First-principles data

Task: estimate the DFT (r2SCAN) result for interstitial H in HfSiO4 (I41/amd) (charge +1, C1 symmetry, local vibrational mode: the 2nd highest of 4, a bend or wag of H across its bond to O).
Answer: fraction of the mode's kinetic energy localized on the defect's H atom 0.90, fractional contribution to the kinetic energy of the mode from one oxygen atom located 1.00 Å from the defect hydrogen 0.05, kinetic energy fraction of the mode localized on a Si atom near the defect 0.02 and polar angle θ of the displacement relative to c (defect H) 65 deg

Q: What does DFT (r2SCAN) give for a complex of C at the O position and Ca at the Hf position in monoclinic HfO₂ (P2₁/c, monoclinic) (charge -1, at a 3-fold site of O, C1 symmetry, local vibrational mode: the only one)?
A: The fraction of the mode's kinetic energy localized on the defect's C atom is 0.74 and the fractional contribution to the kinetic energy of the mode from one oxygen atom located 1.48 Å from the defect carbon is 0.20.

Task: estimate the DFT (r2SCAN) result for Si on C's site next to interstitial H in 4H-SiC (P63mc) (4H polytype, charge -1, Cs symmetry, local vibrational mode: the 2nd highest of 3).
Answer: fraction of the mode's kinetic energy localized on the defect's H atom 0.94 and polar angle θ of the displacement relative to c (defect H) 90 deg

Q: What does DFT (r2SCAN) give for a complex of an interstitial H atom and an interstitial O atom in Si (charge +1, Cs symmetry, local vibrational mode: the 3rd highest of 4, shared by the defect's O and H)?
A: The fraction of the mode's kinetic energy localized on the defect's O atom is 0.53, the fraction of the mode's kinetic energy localized on the defect's H atom is 0.26, the fractional contribution to the mode kinetic energy from a Si neighbour 1.58 Å away from the H of the defect is 0.15, the fractional contribution to the mode kinetic energy from a Si neighbour 1.66 Å away from the O of the defect is 0.04 and the angle of the mode eigenvector to a ⟨111⟩ axis at the defect's oxygen atom is 14 deg.

Q: What does DFT (r2SCAN) give for a complex of C at the Si position and an interstitial Li atom in alpha-quartz SiO₂ (charge -1, C1 symmetry, local vibrational mode: the highest of 3, mainly a stretch of O-C)?
A: The fractional contribution to the kinetic energy of the mode from one oxygen atom located 1.33 Å from the defect carbon is 0.45, the fraction of the mode's kinetic energy localized on the defect's C atom is 0.33, the fractional contribution to the kinetic energy of the mode from one oxygen atom located 1.35 Å from the defect carbon is 0.06 and the polar angle θ of the displacement relative to c (defect C) is 81 deg.

Q: What does DFT (r2SCAN) give for interstitial H in beta-Si3N4 (P63/m) (charge -1, Cs symmetry, local vibrational mode: the 2nd highest of 3)?
A: The fraction of the mode's kinetic energy localized on the defect's H atom is 0.96 and the polar angle θ of the displacement relative to c (defect H) is 89 deg.

Q: What does DFT (r2SCAN) give for a complex of an interstitial H atom and the N self-interstitial in GaN (charge 0, C1 symmetry, local vibrational mode: the 5th highest of 8)?
A: The fraction of the mode's kinetic energy localized on the defect's N atom is 0.80, the fraction of the mode's kinetic energy localized on the defect's H atom is 0.04, the fractional contribution to the mode kinetic energy from a Ga neighbour 1.87 Å away from the N of the defect is 0.03, the fractional contribution to the mode kinetic energy from a Ga neighbour 1.86 Å away from the N of the defect is 0.03 and the polar angle θ of the displacement relative to c (defect N) is 85 deg.

Q: What does DFT (r2SCAN) give for a complex of F at the O position and an interstitial H atom in beta-Ga₂O₃ (charge 0, at a 3-fold site of O, C1 symmetry, local vibrational mode: the highest of 3, mainly a stretch of Ga-H)?
A: The fraction of the mode's kinetic energy localized on the defect's H atom is 0.98.